First-principles data

formula & space group & system & method & remark & result \\
\hline
low quartz (SiO$_2$) & - & pair made of fluorine replacing oxygen and a vacant oxygen site (FO–VO), q = 0, S = 1/2, approximately C1 symmetry & HSE06 & - & sum of F atomic spin populations 0.01 electrons; sum of O atomic spin populations 0.27 electrons; sum of Si atomic spin populations 0.72 electrons \\
wurtzite GaN & P6$_3$mc, hexagonal & pair made of interstitial fluorine and interstitial hydrogen ($\mathrm{F_{i}}$–$\mathrm{H_{i}}$), q = +1, S = 1/2, approximately C1 symmetry & r2SCAN on HSE06 geometries & a lower, rearranged state exists & sum of F atomic spin populations 0.09 electrons; sum of Ga atomic spin populations -0.01 electrons; sum of H atomic spin populations 0.04 electrons; sum of N atomic spin populations 0.87 electrons \\
bixbyite In2O3 & Ia-3 & interstitial F, charge 0, spin 1/2, about C1 symmetry & DD-PBE0 on HSE06 geometries & - & sum of F atomic spin populations 0.07 electrons; sum of In atomic spin populations -0.02 electrons; sum of O atomic spin populations 0.94 electrons \\
ordered Hf$_{0.5}$Zr$_{0.5}$O$_2$ & Pc, monoclinic & pair made of fluorine replacing oxygen and interstitial hydrogen ($\mathrm{F_{O}}$–$\mathrm{H_{i}}$), polar orthorhombic polymorph, (001) planes occupied alternately by hafnium and zirconium, net charge +1, electron spin 1/2, at the oxygen position averaging 2.11 Å from 1 Hf and 2 Zr, symmetry close to C1 & r2SCAN on HSE06 geometries & this charge is never the stable one & sum of F atomic spin populations 0.01 electrons; sum of H atomic spin populations 0.00 electrons; sum of Hf atomic spin populations 0.15 electrons; sum of O atomic spin populations 0.29 electrons; sum of Zr atomic spin populations 0.55 electrons \\
monoclinic ZrO$_2$ & - & fluorine replacing oxygen (FO), charge state 0, total spin 1/2, O site with CN = 3 (avg. O–Zr 2.09 Å), point group ≈ C1 & PBEsol on HSE06 geometries & - & sum of F atomic spin populations 0.01 electrons; sum of O atomic spin populations 0.30 electrons; sum of Zr atomic spin populations 0.69 electrons \\
monoclinic HfO$_2$ & P2$_1$/c, monoclinic & pair made of fluorine replacing oxygen and a vacant oxygen site (FO–VO), q = 0, S = 1/2, 4-fold and 3-fold coordinated O sites with mean Hf–O distances of 2.20 and 2.08 Å, approximate C1 symmetry & PBEsol on HSE06 geometries & - & sum of F atomic spin populations 0.04 electrons; sum of Hf atomic spin populations 0.68 electrons; sum of O atomic spin populations 0.27 electrons \\
sinoite (Si$_2$N$_2$O) & - & pair made of fluorine replacing oxygen and interstitial hydrogen ($\mathrm{F_{O}}$–$\mathrm{H_{i}}$), charge state -1, total spin 1/2, point group approx. Cs & r2SCAN on HSE06 geometries & this charge is never the stable one & sum of F atomic spin populations 0.07 electrons; sum of H atomic spin populations 0.19 electrons; sum of N atomic spin populations 0.17 electrons; sum of O atomic spin populations 0.04 electrons; sum of Si atomic spin populations 0.53 electrons \\
monoclinic Ga$_2$O$_3$ & - & pair made of fluorine replacing oxygen and a vacant gallium site (FO–VGa), charge state +1, S = 3/2, at the Ga site coordinated by 4 O (average distance 1.84 Å) and the O site coordinated by 3 Ga (average distance 1.91 Å), approximately Cs symmetry & r2SCAN on HSE06 geometries & the ground state is unsure & sum of F atomic spin populations 0.00 electrons; sum of Ga atomic spin populations -0.06 electrons; sum of O atomic spin populations 3.06 electrons \\
diamond-cubic Ge & - & pair made of a lattice vacancy and interstitial fluorine ($\mathrm{Va_{Ge}}$–$\mathrm{F_{i}}$), at the measured lattice, charge -2, spin 1/2, about C1 symmetry & r2SCAN on HSE06 geometries & probably depends on the cell's size; sensitive to the k-mesh & sum of F atomic spin populations 0.02 electrons; sum of Ge atomic spin populations 0.98 electrons \\